Calculated properties

HSE06 run on Ga3 In1 P3 Sb1 (space group P3m1, no. 156) finished: wavenumber of the lowest-lying optical phonon at the Brillouin zone centre (negative if imaginary) = 45.24 cm⁻¹